First-principles data

Within DFT-r2SCAN, MnAlSi (I4mm) is found to have a volume per atom of 11.9 A^3/atom.

MgTi2B6 (P6/mmm) was studied in DFT-r2SCAN, where its volume per atom equals 8.8 A^3/atom.

Within r2SCAN+U, Mg35Mn4GeO40 (C2/m) is found to have a volume per atom of 9.6 A^3/atom.

Within DFT-r2SCAN, BaLaPtSi3 (Cmme) is found to have a volume per atom of 23.7 A^3/atom.

Rh8Cu3 (R-3m) was studied in DFT-r2SCAN, where its volume per atom equals 13.2 A^3/atom.

Within r2SCAN+rVV10, PmCd2F7 (P-1) is found to have a volume per atom of 12.7 A^3/atom.

Within DFT-r2SCAN, La2Ni5P5 (I4/mmm) is found to have a volume per atom of 16.0 A^3/atom.

Within DFT-r2SCAN, Rb5Mn2O8(O2)2 (P21/m) is found to have a volume per atom of 20.8 A^3/atom.

Ga32BiAs8P23 (P-42m) was studied in r2SCANh, where its volume per atom equals 21.0 A^3/atom.

ErCuO2 (R-3m) was studied in DFT-r2SCAN, where its volume per atom equals 14.8 A^3/atom.

Mg8TiCd8Sn15P32 (P-4) was studied in HSEsol, where its volume per atom equals 24.5 A^3/atom.

Within r2SCAN+rVV10, Tb3Mg2B4 (P-3m1) is found to have a volume per atom of 16.8 A^3/atom.